CuC4ONH7Cl (C2/m) by r²SCAN and r²SCAN+rVV10 => electronic part of the relative permittivity (ε$_{el}$) 2.79, ε$_0$ − ε$_∞$ 0.60, real part of the refractive index 1.67, optical anisotropy Δn 0.151, reflectivity below the band gap 0.063, electronic polarizability 13.4 Å³ per formula unit